Computed values

the reaction CHC* → CH* + C* on Al/Rh-terminated RhAl(110) / harmonic transition-state theory on rev-vdW-DF2 (remark: this method missed its lab check on barriers) / log10(k1/s⁻¹), forward step, T = 200 °C -10.0 / log10(k1/s⁻¹), forward step, T = 300 °C -6.0 / log10(k1/s⁻¹), forward step, T = 400 °C -3.2 / log10 of the reverse rate coefficient in s⁻¹ per surface site at 300 °C, for unit coverages of the reacting species 7.2
LiNi2Sn [Fm-3m], r2SCAN structure / r²SCAN (remark: the lattice has imaginary phonons at 295 K in one or more functionals) / average Fermi velocity 6.29 ×10⁵ m/s
unsupported 6-cation-layer HfO2 (100) slab cleaved from the antipolar Pbca phase, planes indexed using lattice constants 10.0, 5.2, 5.0 Å, after adsorption of 1 NH3 on each face of the 26 Å² cell / r2SCAN+rVV10 (remark: not checked against measurements) / cation interlayer distance d_1,2, counted from the surface and averaged over the two sides of the slab 2.258 Å / cation interlayer distance d_2,3, counted from the surface and averaged over the two sides of the slab 2.691 Å / cation interlayer distance d_3,4, counted from the surface and averaged over the two sides of the slab 2.297 Å
Si4O5N2 layer on Si(001), Si dangling bond (backed by three Si, a centre of the Pb family) near the interface, 0.9 Å into the Si from interface 1, total charge 0, reaction: Si-H + HF → Si-F + H2 / RPBE (remark: one path at one site in one model; not checked against measurements) / barrier height for the reverse reaction 1.79 eV
hole-induced peroxide defect in amorphous Ga2O3 (self-trapped holes, net charge +2), on atoms within a few Å of an O site at the top of the valence band, originally bonded to Ga at 1.76 Å, Ga at 1.83 Å / HISS (remark: a learned potential made the glass; not checked against measurements, and a related check on crystals missed; a single hole may be bound too weakly; one site in one model) / effective U of the defect -1.13 eV
(0001) surface of GaN with three quarters of the outermost gallium atoms bonded to NH2 and the remainder to NH3, band of the torsion of NH2 bonded to Ga (the highest in wavenumber of 4 such; one mode per cell), supercell cross-section 1.0 nm² / GGA-PBEsol (remark: the slab has an unscreened polarization field) / harmonic vibrational frequency 573 1/cm
diffusion of the pair of substitutional Si and a vacancy on Ti sites along the Σ5 (210)[001] symmetric tilt grain boundary in rock-salt TiN / r²SCAN (remark: not checked against measurements) / activation energy for migration along [1-20] 3.36 eV
O at a Σ = 5 (001) twist boundary in bcc Mo, solute replacing Mo at 0.3 Å from the GB plane, coverage of 1 atom per 0.99 nm² / r²SCAN (remark: this method missed its lab check; the solute relaxes over 1 Å off that site) / energy change on moving the solute from an interstitial site in bulk Mo to the segregation site -1.64 eV
single In atom on freestanding pristine monolayer 1T-PtSe2 / r2SCAN+rVV10 (remark: this method missed its lab check; may not be converged) / E_ads at the most favorable site, referenced to the isolated atom, positive for binding 1.97 eV / ETS (through-sheet penetration, free atom = 0) 0.04 eV / energy at the most stable site relative to bulk In 0.67 eV / relative energy of the pass-through transition state (zero: In atom in its bulk) 2.68 eV
Zr5Sn3N [P63/mcm], r2SCAN structure / HSE / average Fermi velocity 3.81 ×10⁵ m/s
otherwise H-covered Si(001) with a (2×1) reconstruction, reaction Si2H6(g) → Si2H5* + H* (dissociative adsorption; Si2H5 goes to the Ge atom and H to the Si atom) at the two atoms of one dimer (bare Si and bare Ge), periodic surface cell, 2.36 nm² / RPBE//r2SCAN+rVV10 (remark: r2SCAN+rVV10 missed its lab check on barriers) / ΔE‡ (from the adsorbed state) 0.26 eV / relative energy of the transition state (zero = separated reactants) 0.39 eV / activation energy for the back reaction 1.73 eV / overall energy barrier (largest rise from any state to a later one) 0.39 eV
Sc/Si-terminated ScSi(010) surface with a layer of adsorbed CH3 (lattice parameters c < a < b), cell cross-section 1.16 nm^2 / RPBE//rev-vdW-DF2 (remark: not checked against measurements; the surface itself rearranges; at best metastable in rev-vdW-DF2; the program warned about an electronic state) / mean energy of adsorption per adsorbed species at 12.0 nm⁻² (more negative = stronger binding, zero = unbound) -0.77 eV
hydrogenated amorphous silicon-carbon alloy (a-SiC:H) with 42 at.% H (model composition Si40C44H60), one triplet O2 molecule, transition state at the bottleneck of one cell, ring of 9 Si and 9 C atoms, centered 1.66 Å from the nearest atom of the unperturbed glass, shortest contact O–H 1.87 Å / r2SCAN+rVV10 (remark: the glass is a bond-switching model; the search can miss sites where the gas takes an electron or reacts) / overall charge on the molecule by Bader partitioning -0.26 e / proportion of the isolated molecule's spin that remains localised on it 0.86 / molecular bond length d 1.251 Å / max. atomic displ. (host atoms) 0.47 Å / ΔE_strain of the amorphous host 0.49 eV
hydroxylated α-cristobalite SiO2(101) (single silanols, 4.9 OH/nm²), band of the Si-O stretch of OH bonded to Si (mixed with the motion of the slab's own bonds; one mode per cell) at the reacting site after the step O-H* + RuCp2 → O-Ru(C5H5)* + CpH, supercell cross-section 1.6 nm² / GGA-PBEsol (remark: not checked against measurements; the product may have lower forms; rough, from few k-points) / in-plane infrared intensity Ix + Iy per cell 230 km/mol
ZrCl4 adsorption on hydroxylated hexagonal La2O3(0001), OH coverage 10.0 nm⁻², not dissociated, surface concentration 0.83E14 cm-2 / r2SCAN+rVV10 (remark: one of several forms of this termination; the surface is metastable, as it has a lower form; a bond of the surface opens) / distortion energy of the surface on adsorption 2.74 eV / E_def(adsorbate) 2.12 eV / adsorbate-surface interaction energy E_int at the adsorbed geometry -8.74 eV / non-local van der Waals contribution to the adsorption energy -0.58 eV / ZPE change on adsorption 0.02 eV / top harmonic vibrational wavenumber of the adsorbate 336 1/cm
N on O's site in amorphous In-Ga-Zn oxide (In:Ga:Zn = 1:1:2), at an O site originally bonded to Zn at 1.97 Å, Zn at 2.07 Å, In at 2.13 Å, In at 2.29 Å / HSE (remark: a learned potential made the glass; not checked against measurements, and a related check on crystals missed; a single hole may be bound too weakly; one site in one model) / donor ionization energy (+/0) 1.12 eV / (0/-) thermodynamic transition level below the conduction band edge 1.02 eV / (+/0) thermodynamic transition level above the valence band edge 1.31 eV / acceptor ionization energy (0/-) 1.41 eV